First-principles data

third transition state in the aqueous oxidation of the Ge-Si bond of Ge(OH)-Si at a corner of a ten-atom cage cut from silicon and capped with H, as on a (111) face, with Si elsewhere (a cluster model of SiGe) by H2O2, 3 further explicit waters, etchant at 1 mol/L, multistep oxidation; at this point: Ge-O forms, O-O breaks and 2 H transfers; B3LYP-D4/C-PCM; distance between the central Ge and the leaving Si: 2.934 Å; abs(ν_imag): 281 cm⁻¹; r(Ge–O, forming): 2.493 Å; bond angle between the attacking and departing groups: 36 deg
aqueous Ge(OH)F2-SiH3, before any attack on the bond shown by the dash; B3LYP-D4/C-PCM; distance between the central Ge and the leaving Si: 2.403 Å
first transition state in aqueous cleavage of the Ge-Si bond of GeH(SiH3)2-SiH3 (cluster model of SiGe) by OH⁻ with N(CH3)4⁺, 3 further explicit waters, etchant at 1 mol/L, its parts already together, direct path with no adduct; at this point: Ge-O forms, Ge-Si breaks and H transfer; B3LYP-D4/C-PCM; distance between the central Ge and the leaving Si: 3.020 Å; abs(ν_imag): 61 cm⁻¹; r(Ge–O, forming): 1.958 Å; bond angle between the attacking and departing groups: 178 deg
the first intermediate in the aqueous cleavage of the Ge-Si bond of GeH(OH)2-SiH3 (a cluster model of SiGe) by water (helped by NH3), 3 further explicit waters, etchant at 1 mol/L, associative path; at this point: adduct; B3LYP-D4/C-PCM; distance between the central Ge and the leaving Si: 2.397 Å
TS2 of Ge–Si bond oxidation by H2O2(aq), GeH2(SiH3)–SiH3 model cluster of SiGe, 6 further explicit waters, etchant at 1 mol/L, multistep oxidation; at this point: Ge-Si breaks; B3LYP-D4/C-PCM; distance between the central Ge and the leaving Si: 2.979 Å; abs(ν_imag): 64 cm⁻¹
the transition state in the aqueous cleavage of the Ge-Si bond of Ge(OH)-Si at a corner of a ten-atom cage cut from silicon and capped with H, as on a (111) face, with Si elsewhere (a cluster model of SiGe) by water, 3 further explicit waters, in pure water, direct path with no adduct; at this point: Ge-O forms, Ge-Si breaks and H transfer; B3LYP-D4/C-PCM; distance between the central Ge and the leaving Si: 3.896 Å; abs(ν_imag): 529 cm⁻¹; r(Ge–O, forming): 1.889 Å; bond angle between the attacking and departing groups: 56 deg